Computed values

At the transition-state theory on r²SCAN+rVV10 level, the etch step CF4(g) → CF3 (on 1 Al and 1 O) + F (on 1 Al) (CF4 breaking its C-F bond) on clean amorphous Al₂O₃ surface (1.11 nm² slab model) (remark: not checked against measurements; one patch of a glass that a learned potential made) shows a log₁₀[r(1 Torr, 25 °C)/s⁻¹] for reaction from the gas phase (r per free site) of -17.4, a log₁₀[r(1 Torr, 250 °C)/s⁻¹] for reaction from the gas phase (r per free site) of -9.1, a log₁₀[r(1 Torr, 600 °C)/s⁻¹] for reaction from the gas phase (r per free site) of -4.4, a common logarithm of the rate coefficient in s⁻¹ for crossing the barrier from the adsorbed state at 25 °C of -11.9, a common logarithm of the rate coefficient in s⁻¹ for crossing the barrier from the adsorbed state at 250 °C of -1.6 and a common logarithm of the rate coefficient in s⁻¹ for crossing the barrier from the adsorbed state at 600 °C of 3.9. At the DD-RSH-CAM + a hydrogenic model with r²SCAN's band mass level, Gd on Ge's site in Ge4SeS3 in P-1 (an ordered alloy, on the 2i site with 3 S neighbours at a mean 2.44 Å) (remark: this method missed its lab check; 4f levels left out) shows a charge-state transition level (0/+1) referenced to the VBM of 1.54 eV and a donor ionization energy (0/+1) of 0.03 eV. According to PBE0-D3(BJ)//ωB97X-D3(BJ), the gas-phase ion-pair formation e⁻ + GaMe3(thf) → GaMe2(thf)⁺ + CH3⁻ + e⁻ (thf: tetrahydrofuran) (remark: not checked against measurements) has a thermodynamic threshold energy at 0 K of 7.95 eV. At the r²SCAN level, a complex of a tungsten-on-hafnium substitution and the hydrogen interstitial in HfZrO₄ (HZO) in Pc (polar orthorhombic phase, Hf and Zr in alternate (001) planes, charge +1, C1 symmetry, atom: the defect's H, with 1 O, 1 W and 1 Zr as neighbours) shows a H···O distance to the nearest acceptor that the O–H bond points toward of 2.02 angstrom, an oxygen–oxygen distance from the donor to the closest acceptor that its O–H bond points towards of 2.76 angstrom and an O-H···O angle to the nearest acceptor that the O-H bond points toward of 132 degrees. According to r²SCAN ΔSCF on r²SCAN+rVV10 geometries, an S atom (bonded to H and C, and to La of the surface) of intact adsorbed EtSH on bare hexagonal La2O3(0001) (coverage 0.83 per nm²) (remark: not checked against measurements; at best metastable, as a reacted form is lower; a little less sure, as it converged slowly) has a S 2p3/2 XPS chemical shift with respect to gaseous ethanethiol (S bonded to H and C) of -0.65 eV and a final-state (screening) part of the S 2p3/2 shift (relative to S bonded to H and C in gaseous EtSH) of -1.27 eV. At the rev-vdW-DF2 level, CH₃CH(CH₃)OH(a) → CH₃CH(CH₂)OH(a) + H(a) on Rh(111) precovered with 1.3 hexafluoroacetylacetonato ligands/nm² (1.57 nm² cell, hfac: hexafluoroacetylacetonate) shows a C–H distance in the transition state, breaking bond of 1.54 angstrom, a rigid-slab imaginary frequency at the first-order saddle point, given as a positive number of 911 cm⁻¹, a net Bader charge of the adsorbate at the transition state of 0.15 e and a ZPE difference between transition state and initial state of -0.15 eV. According to HSE06//r²SCAN+rVV10, the removal of one surface atom as ZrF4(g) on fluorinated m-ZrO₂(001) [7.5 bridging F nm⁻², 3.7 O nm⁻² → 2 F each] (A = 1.07 nm² per surface cell) (remark: not checked against measurements; an upper bound) has a ΔE_rem (minimum over sites found, any ligands supplied by the surface) of 3.09 eV. According to HSE, interstitial H near the interface of Si3N4 on GaN(1-100) (0.8 Å into the amorphous Si3N4 from interface 2, bonded to 1 N at charge +1, bonded to 1 Ga + 1 Si at charge -1) (remark: one site in one model; one charge is only metastable; this method missed its lab check) has a (+1/-1) charge transition level above the VBM of amorphous Si₃N₄ of 2.41 eV and an Ec − E(+1/-1), amorphous Si₃N₄ of 2.03 eV. At the GGA-PBEsol level, the band of the N-C stretch of CH2 bonded to C and N (mixed with the N-C stretch of CH3 bonded to N; one mode per cell) at the reacting site before the step O-Hf(NEtMe)(OH)2* + H2O → O-Hf(OH)3* + HNEtMe (earlier: Hf(NEtMe)4 binds at O-H and loses NEtMe as HNEtMe, then H2O replaces the grafted group's NEtMe with OH, releasing HNEtMe (twice)) on OH-terminated α-cristobalite SiO₂(101) with 4.9 single Si-OH groups per nm² (A_cell = 1.6 nm²) (remark: such values missed their lab check in r2SCAN+rVV10) shows an ω_harm of 1161 cm⁻¹. According to PBEsol on rescaled r²SCAN geometries, an unsupported 1.24-nm-thick nanosheet with (010) faces, made of TiSi₂ (titanium disilicide) in Fddd (a the smallest lattice constant and c the largest, thickness 18 atomic layers, Si outermost on each face with the cut 0.72 Å above the next Ti layer, ordered one-sided adsorption of 4.9 H atoms per square nanometer on top, conduction parallel to [100] at 300 K) (remark: not checked against measurements) has a G_ball/W (ΔEF = -0.2 eV) of 8.58 G₀/nm, a G_ball/W (ΔEF = -0.1 eV) of 8.09 G₀/nm, a G_ball/W (ΔEF = +0.1 eV) of 7.62 G₀/nm and a G_ball/W (ΔEF = +0.2 eV) of 7.11 G₀/nm. According to r²SCAN ΔSCF on r²SCAN+rVV10 geometries, an O atom (bonded to C, and to 2 Co of the surface) of intact adsorbed tricarbonyl(1,3-cyclohexadiene)ruthenium on bare Co(0001) (coverage 1.19 per nm²) (remark: its lab check passed, but had no case like this) has an EB(O 1s) (EF = 0, calibrated to one experimental line) of 531.52 eV. According to harmonic transition-state theory on r²SCAN+rVV10//rev-vdW-DF2, the elementary step Ru(cyclo-CH₂CHCHCHCHCH)(C₆H₆)* → Ru(C₆H₆)* + cyclo-CH₂CHCHCHCHCH* on RuAl(110) (Al/Ru-terminated) (remark: the same calculation in rev-vdW-DF2 missed its lab check on barriers; an adsorbate's ring lies on the surface, and has nearly left its metal; the slab's lower magnetic state isn't used) has a log10(k1/s⁻¹), forward step, T = 200 °C of 6.4, a log10(k1/s⁻¹), forward step, T = 300 °C of 7.6 and a log10(k1/s⁻¹), forward step, T = 400 °C of 8.4. According to r²SCAN, PtAl₂ (platinum dialuminide) in Fm-3m (fluorite structure, [111] tension at a constant hydrostatic pressure of 8 GPa, other stress components relaxed, stress and strain relative to the hydrostatic state) (remark: not checked against measurements; approximate; only a few wavevectors were tested) has a true stress at the onset of the first instability (elastic) of 11.0 GPa and a tensile engineering strain at first instability of 9.5 %. According to r²SCAN ΔSCF, a W atom (bonded to 1 N at 1.90 Å and 9 W at 2.66 to 3.40 Å; bonded to the added N; in the electrode's outer plane that the polarization points away from) at N on O's site (1.8 Å into the orthorhombic Hf0.5Zr0.5O2 from the electrode's outer plane that the polarization points away from) in a stack of W(001)/orthorhombic Hf₀.₅Zr₀.₅O₂/W(001) stack (remark: atoms' shifts narrowly missed their lab check; one small model of the interface) has a W 4f CLS vs. the same atom with the defect absent of 0.17 eV. At the r²SCAN on r²SCAN+rVV10 geometries level, 2H-MoSe2 (P63/mmc) with P on 1% of the Se sites (3.2×10²⁰ cm⁻³) (bulk layered crystal, periodic array of neutral dopants, at the undoped r2SCAN+rVV10 lattice, no spin-orbit coupling) (remark: the same calculation in HSE06 missed its lab check) shows a m*_opt along c (rigid-band model of the undoped host at the same hole density) of 1.24 m_0 and a hole optical effective mass perpendicular to c from the rigid bands of the pristine host at equal carrier density of 0.864 m_0. According to DFT-LDA, an SnS-type monolayer of SiTe (in a form with the polar displacement along the diagonal, on its own relaxed lattice) (remark: not checked against measurements; the gap closes away from the polar form, so it's sensitive to the k-mesh; the gap closes, so it's sensitive to the k-mesh) has an energy measured from that of the polar phase of 7.59 meV per 4-atom cell. According to GGA-PBEsol, aluminum and vanadium co-doped o-HfO₂ (Pbcn), dopant contents 9.38% Al and 9.38% V of cation sites (zero external stress, random alloy modelled by one Hf₂₆Al₃V₃O₆₄ SQS) (remark: not checked against measurements) has an energy relative to the polar o-phase (Pca2_1) of -9.2 meV per formula unit. At the r²SCAN level, Cr at the Σ5 (210)[001] symmetric tilt grain boundary in bcc Mo (most stable site, one solute atom per 0.89 nm²) shows a nearest Mo neighbor distance of the Cr solute of 2.40 angstrom, a q_Bader of the Cr solute of 0.11 e, a Hirshfeld magnetic moment on the Cr solute atom of 0.00 μB and a Voronoi polyhedral volume of the Cr solute atom of 14.5 Å3. According to r²SCAN + spin-orbit coupling, ScPtGa in Pnma (remark: not checked against measurements) has a spin-summed Fermi surface area of 20.8 Å⁻², a Fermi velocity averaged over the Fermi surface of 5.62 ×10⁵ m/s and a g(EF), electronic density of states per atom at the Fermi level of 0.431 states/(eV atom). At the HISS level, an S-vacancy–H complex near the interface of h-BN on a single MoS₂ layer (within 1L MoS₂, 1.5 Å away from interface no. 1) (remark: one site in one model; the defect moves or rebonds away from this site; includes a wider rearrangement of the stack; not checked against measurements) shows a passivation reaction energy (negative = exothermic) with H₂ molecules as the reservoir, EF at mid-gap of monolayer MoS₂ of -0.60 eV. At the RPBE at r²SCAN's lattice level, a complex of a zinc-on-gallium substitution and the lithium interstitial in GaAs (gallium arsenide) (defect charge 0, point group C2v) shows a mean bond length d_Li–As from the defect Li to its 4 nearest As atoms (64-atom host supercell, 1×1×1 k-mesh) of 2.501 angstrom. At the LDA on r²SCAN+rVV10 geometries level, an orthorhombic (Pca2_1) Hf₀.₅Zr₀.₅O₂(111) ferroelectric capacitor with Ru(0001) electrodes at zero bias (6 cation planes thick, ordered alloy, hcp Ru strained to fit the film, abrupt single-domain model, polarization counted from cubic fluorite, with Zn in place of all the outermost cations and 1 O removed for each outermost cation at its top interface, polarized away from the top interface) (remark: the same calculation in HSE06 missed its lab check) shows a Schottky barrier for electrons ΦBn (P away from the contact) of 2.55 eV, an electron barrier Φe at the interface with positive bound polarization charge of 1.64 eV, a Φp (P pointing away from the interface) of 1.41 eV and a φBp at the interface where P points from the film into the electrode of 2.31 eV. At the r²SCAN+rVV10 level, V_O near the a-Y₂O₃/a-SiO₂ interface (1.3 Å into the amorphous Y2O3 from interface 1, total charge 0, reaction: among the atoms of the O vacancy + H2, a step that breaks Y-O, Y-H, Y-O and Y-H and forms Y-H, Y-O, Y-H and Y-H) (remark: one path at one site in one model; an end point may not be fully relaxed; the path dips below its end; not checked against measurements) shows a reaction energy (negative = exothermic) of 0.09 eV. According to DD-r²SCAN, the hydrogen interstitial in AlAs (aluminum arsenide) (total magnetic moment 1 μB for q = 0 and 0 μB for q = -1) (remark: one charge is never the lowest (negative U); from an extrapolated curve; such barriers missed their lab check, and real ones can be far lower) has a classical e⁻ capture barrier (CCD curve crossing, q_initial = 0) of 0.19 eV, a nonradiative electron capture barrier in the Marcus approximation, charge state 0 before capture of 0.29 eV, a classical h⁺ capture barrier (CCD curve crossing, q_initial = -1) of 0.00 eV and a non-radiative hole-capture barrier by Marcus theory, starting from charge state -1 of 0.01 eV.